Simulation summary

formula  space group  system  functional  remark  calculated band gap E_g [eV]
MgO6P3Rb  R3  -  HSE06  -  5.47
PdAlO2  R-3m  -  PBEsol+DMFT  -  0.00
Al3MnRh2  P4/mmm  -  HSE06  -  0.00
Fe3N2  I4/mmm  under uniaxial strain of +1.5% in the [100] direction, other dimensions fixed  HSE06  not the ground state  0.00
lanthanum yttriate (LaYO3)  P-3m1  -  GW (G₀W₀@r2SCAN)  -  5.53
Al2In2P3Sb  R3m  -  HSE06  -  1.18
S4Sc3  C2/m  -  HSE12s  -  0.00
Ni2AgSb  Fm-3m  on the lattice of Ni2CuSb  BEEF-vdW  -  0.00